1. hexagonal barium strontium chloride (BaSr2Cl6) (No. 174), (0001) plane strained biaxially by -3%: r2SCAN meta-GGA me* 0.58 m₀
2. CSi3O8 (Fmm2): DFT (PBEsol) me* 0.62 m₀
3. tetragonal Na2Pb2Cl3I3 (No. 115), at 2 gigapascals: DFT (PBE) me* 0.39 m₀
4. GaAlPSb (Pmm2): DFT (PBEsol) (remark: doubtful: the gap is so narrow that the bands may be inverted) me* 0.15 m₀
5. wurtzite CdTe (No. 186): r2SCAN meta-GGA me* 0.09 m₀; vs experimental value: CdTe (phase not stated): electron mass = 0.096 m_e (conduction band minimum at k=0)
6. orthorhombic manganese sulfide (MnS) (No. 36): DFT (PBEsol) (remark: doubtful) me* 1.39 m₀
7. Al4PSb3 (Pmm2), +2% biaxial strain in the (001) plane, other dimensions held: r2SCAN meta-GGA me* 0.23 m₀
8. monoclinic yttrium scandium gallium nitride (Y6ScGaN8) (No. 12): DFT (PBEsol) (remark: doubtful: the gap is so narrow that the bands may be inverted) me* 0.19 m₀